Computed values

Within PBEsol, AcCuTeO₆ [P312] is found to have an enthalpy of formation of -1.66 eV atom⁻¹.
A neutral Sn vacancy in WMoSn [I4/mmm] (30-atom cell, from the pure elements) was studied in r²SCAN, where its defect formation enthalpy ΔH_f equals 2.25 eV.
Within N12, scheelite-type zirconium orthogermanate is found to have a calculated largest eigenvalue gap in the neighborhood of the Fermi level of 4.145 eV and a calculated energy separation between the highest filled and lowest empty states of 4.145 eV.
A neutral Cu-site vacancy in intermetallic Ti₂Rh₉Cu [P4/mmm] (48-atom host supercell) was studied in PBEsol, where its near-Fermi-level density of states (DOS, window half-width ≈ 0.4 eV) equals 0.954 states/eV per atom.